At the r2SCAN+U level, BMnO<sub>4</sub>Pb (Pnma, #62) shows a bulk modulus of 65 GPa.
According to phonons alone in r2SCAN, at 300 K, OSm<sub>3</sub>Zn (Cmcm, #63) has an electron MFP at room temperature (r²SCAN, incl. SOC correction if any) of 2.5 nm and a r2SCAN electron-phonon resistivity at room temperature, SOC-corrected where applicable of 97.35 μΩ cm.
At the r2SCAN level, Ge<sub>6</sub>Mn<sub>6</sub>Tm (P6/mmm, #191) (remark: 4f moments left out) shows a magnetization M of 0.00 μB/atom.
At the Boltzmann equation in r2SCAN level, BaC<sub>2</sub>O<sub>6</sub>Rb<sub>2</sub> (R-3m, #166) shows a mean relative phonon linewidth at room temperature (r2SCAN) of 23.8 %.
According to r2SCAN, ordered IrSn<sub>0.5</sub>Si<sub>0.5</sub> (Pmmn, #59) has a shear modulus of elasticity of 81 GPa and a Young modulus of 214 GPa.
At the r2SCAN level, CdGe<sub>2</sub>O<sub>5</sub> (P-1, #2) shows an E<sub>f</sub> of -1.69 eV/atom.
According to r2SCAN+rVV10, SrSe3 (Aea2) has a magnetization M of 0.00 μB/atom.
According to r2SCAN, Fe<sub>8</sub>Ga (R-3, #148) has a mean atomic volume of 11.9 Å^3/atom.
At the r2SCAN+rVV10 level, K2NiF4-type Ba<sub>2</sub>S<sub>4</sub>Zr shows an E<sub>f</sub> of -2.25 eV/atom.
At the r2SCAN level, Nd3Ni2Ge2 (Pbcm) (remark: 4f moments left out; the magnetic order is undecided) shows a magnetization M of 0.11 μB/atom.
According to r2SCAN's bands fitted to HSE06's (with spin-orbit coupling), BaCu<sub>2</sub>GeS<sub>4</sub> (P3<sub>1</sub>21, #152) (temperature: 900, bands: hse06, doping: 19) has a band gap (+) or band overlap (−) of the band structure used, in HSE06 with SOC of 2.36 eV.
According to r2SCAN, InAlN2 (Pna21) has a mean atomic volume of 12.7 Å^3/atom.
According to r2SCAN, CaIr<sub>2</sub>Si<sub>2</sub> (I4/mmm, #139) has a TD-DFT optical penetration depth δ<sub>p</sub> at λ = 30.4 nm of 17.8 nm, a TD-DFT optical penetration depth δ<sub>p</sub> at λ = 58.4 nm of 12.5 nm, a reflectivity at 30.4 nm (TDDFT) of 1.87 % and a reflectivity at 58.4 nm (TDDFT) of 11.3 %.
According to r2SCAN, Au<sub>2</sub>Li<sub>3</sub>Mg (C2/m, #12) has a computed electronic band gap of 0.00 eV.
At the r2SCAN level, Be<sub>4</sub>CdTe<sub>5</sub> (I-4, #82) (temperature: 300) shows a lattice thermal conductivity along [001] at room temperature obtained by solving the BTE with r2SCAN force constants of 11.26 W m⁻¹ K⁻¹.
According to r2SCAN, Li4Cu2Ag3 (P-1) has an E<sub>f</sub> of -0.07 eV/atom.